Zr2InN MAX phase by r2SCAN → ħω_p (r²SCAN) 3.74 eV, electrical resistivity of a square nanowire 8 nm wide at 300 K (r2SCAN) 47.8 μΩ·cm, ρph(77 K) from Ziman's formula with r2SCAN 3.95 μΩ·cm, Drude relaxation time at 300 K (r2SCAN) 11.3 fs, r2SCAN phonon-limited TCR at 300 K 0.393 % per K, resistivity anisotropy ρ_max/ρ_min (r2SCAN) 1.14
Nd5Mg [R32] by r2SCAN → ħω_p (r²SCAN) 2.15 eV, electrical resistivity of a square nanowire 8 nm wide at 300 K (r2SCAN) 166.7 μΩ·cm, ρph(77 K) from Ziman's formula with r2SCAN 42.74 μΩ·cm, Drude relaxation time at 300 K (r2SCAN) 5.6 fs, r2SCAN phonon-limited TCR at 300 K 0.340 % per K, resistivity anisotropy ρ_max/ρ_min (r2SCAN) 1.52
Th2CuC2 [I4/mmm] by r2SCAN → ħω_p (r²SCAN) 3.68 eV, electrical resistivity of a square nanowire 8 nm wide at 300 K (r2SCAN) 56.1 μΩ·cm, ρph(77 K) from Ziman's formula with r2SCAN 3.34 μΩ·cm, Drude relaxation time at 300 K (r2SCAN) 11.1 fs, temperature coefficient of the phonon-limited resistivity at 300 K 0.427 % per K, resistivity anisotropy ρ_max/ρ_min (r2SCAN) 1.11
Y3HgS [Pnma] by r2SCAN → ħω_p (r²SCAN) 2.07 eV, electrical resistivity of a square nanowire 8 nm wide at 300 K (r2SCAN) 52.3 μΩ·cm, ρph(77 K) from Ziman's formula with r2SCAN 18.45 μΩ·cm, Drude relaxation time at 300 K (r2SCAN) 12.0 fs, r2SCAN phonon-limited TCR at 300 K 0.351 % per K, resistivity anisotropy ρ_max/ρ_min (r2SCAN) 7.98
Sc5AsSe5 [C2/m] by r2SCAN → ħω_p (r²SCAN) 3.46 eV, electrical resistivity of a square nanowire 8 nm wide at 300 K (r2SCAN) 39.3 μΩ·cm, ρph(77 K) from Ziman's formula with r2SCAN 3.37 μΩ·cm, Drude relaxation time at 300 K (r2SCAN) 14.4 fs, r2SCAN phonon-limited TCR at 300 K 0.378 % per K, resistivity anisotropy ρ_max/ρ_min (r2SCAN) 1.43
LaHfRh [I4/mmm], spin-orbit: if heavy by the bands' velocities (r2SCAN, with PBEsol's spin-orbit correction) → ħω_p (r²SCAN) 3.47 eV
ZrTaSi [Pnma] by r2SCAN → ħω_p (r²SCAN) 3.25 eV, electrical resistivity of a square nanowire 8 nm wide at 300 K (r2SCAN) 35.3 μΩ·cm, ρph(77 K) from Ziman's formula with r2SCAN 4.00 μΩ·cm, Drude relaxation time at 300 K (r2SCAN) 14.6 fs, r2SCAN phonon-limited TCR at 300 K 0.383 % per K, maximum-to-minimum directional resistivity ratio 2.47
Ho4GeSi3 [Pmm2] by r2SCAN → ħω_p (r²SCAN) 3.88 eV, electrical resistivity of a square nanowire 8 nm wide at 300 K (r2SCAN) 17.2 μΩ·cm, ρph(77 K) from Ziman's formula with r2SCAN 3.60 μΩ·cm, Drude relaxation time at 300 K (r2SCAN) 13.0 fs, temperature coefficient of the phonon-limited resistivity at 300 K 0.373 % per K, resistivity anisotropy ρ_max/ρ_min (r2SCAN) 6.27
Zr2AlN [P63/mmc] by r2SCAN → ħω_p (r²SCAN) 4.08 eV, electrical resistivity of a square nanowire 8 nm wide at 300 K (r2SCAN) 37.4 μΩ·cm, ρph(77 K) from Ziman's formula with r2SCAN 2.66 μΩ·cm, Drude relaxation time at 300 K (r2SCAN) 12.0 fs, r2SCAN phonon-limited TCR at 300 K 0.401 % per K, resistivity anisotropy ρ_max/ρ_min (r2SCAN) 1.33
Zr3GaN [Cmcm] by r2SCAN → ħω_p (r²SCAN) 3.84 eV, electrical resistivity of a square nanowire 8 nm wide at 300 K (r2SCAN) 23.7 μΩ·cm, ρph(77 K) from Ziman's formula with r2SCAN 4.40 μΩ·cm, Drude relaxation time at 300 K (r2SCAN) 9.9 fs, temperature coefficient of the phonon-limited resistivity at 300 K 0.380 % per K, resistivity anisotropy ρ_max/ρ_min (r2SCAN) 5.22
L12 Ag3In by r2SCAN → ħω_p (r²SCAN) 8.60 eV, electrical resistivity of a square nanowire 8 nm wide at 300 K (r2SCAN) 16.3 μΩ·cm, ρph(77 K) from Ziman's formula with r2SCAN 1.24 μΩ·cm, Drude relaxation time at 300 K (r2SCAN) 11.5 fs, r2SCAN phonon-limited TCR at 300 K 0.342 % per K, resistivity anisotropy ρ_max/ρ_min (r2SCAN) 1.00
Na2Pd2Sb [C2/c] by r2SCAN → ħω_p (r²SCAN) 2.67 eV, electrical resistivity of a square nanowire 8 nm wide at 300 K (r2SCAN) 65.3 μΩ·cm, ρph(77 K) from Ziman's formula with r2SCAN 6.08 μΩ·cm, Drude relaxation time at 300 K (r2SCAN) 23.1 fs, r2SCAN phonon-limited TCR at 300 K 0.346 % per K, maximum-to-minimum directional resistivity ratio 3.24